Simulation summary

formula; symmetry; system; theory; remark; result
bare (0001)-oriented β-Si3N4 surface; -; Zr atom (bonded to 4 N, and to 3 N of the surface) of intact adsorbed Zr(NMe2)4, θ = 0.67 nm⁻²; r2SCAN on r2SCAN+rVV10 geometries; "the surface is metastable, as it has a lower form; partly dissociated, with a bond stretched by over 18%"; "ground-state Bader charge of Zr 2.44 e; Bader charge of Zr with the core hole (hole charge included) 2.29 e; core-hole-induced increase in the adsorbate's Bader electron count (overestimates CT) 0.55"
monoclinic ZrO2; P21/c; Se on O's site, charge +2, on the O site with 3 Zr at 2.05 to 2.16 Å, atom: Zr with 6 O at 2.02 to 2.18 Å and 1 Se at 2.96 Å, 2.3 Å from the defect; DFT (r2SCAN); -; "ground-state Bader charge of Zr 2.62 e; defect-induced change in the Bader charge on zirconium -0.04 e"
ZrSiO4; I41/amd; P on Si's site next to interstitial H, charge 0, atom: Zr with 8 O at 2.12 to 2.30 Å, 3.1 Å from the defect; DFT (r2SCAN); -; "ground-state Bader charge of Zr 2.74 e; defect-induced change in the Bader charge on zirconium -0.01 e"
tungsten carbide (WC); P-6m2; Zr diffusing by the vacancy mechanism, substituting for W, as a complex with a vacant W site; DFT (r2SCAN); -; "QTAIM (Bader) net atomic charge of Zr at the saddle point 1.87 e; local magnetic moment on Zr in the transition state 0 μ_B; V_rel (saddle point) 5.3 Å^3; minimum Zr-C distance at the transition state 2.23 angstrom; minimum Zr-W distance at the transition state 2.85 angstrom"
amorphous Ta50N32O18 with one added Zr atom; -; relaxed from the largest voids, site-averaged; DFT (r2SCAN); a learned potential made the glass; "Bader charge of Zr at rest 2.06 e; Bader volume of Zr at its equilibrium site 12.5 Å^3; magnetic moment of Zr at rest 0 μ_B; minimum interatomic distance to Zr at its resting site 2.10 angstrom"
substitutional zirconium on an tungsten site in a-WSi2; -; average over sites; DFT (r2SCAN); a learned potential made the glass; "net Bader charge of Zr 1.37 e; volume of the Bader basin of Zr 12.8 Å^3; magnetic moment of the zirconium atom, m(Zr) 0 μ_B; nearest-neighbour distance from Zr 2.60 angstrom"
one Zr atom on free-standing monolayer 1T-HfS2 with one S vacancy in the upper face; -; where it lands from below; r2SCAN+rVV10; -; "net Bader charge of Zr 1.17 e; site-projected moment of Zr (Hirshfeld scheme) 0.00 μ_B; net spin moment 0.0 μ_B; shortest Zr-S distance 2.43 angstrom; shortest Zr-Hf distance 3.06 angstrom"
MoP; P-6m2; Zr on Mo's site; DFT (r2SCAN); -; "Zr Bader charge 1.58 e; Zr site moment, m(Zr) 0 μ_B; relaxation volume 7.5 Å^3; minimum Zr-P distance 2.54 angstrom; minimum Zr-Mo distance 3.20 angstrom"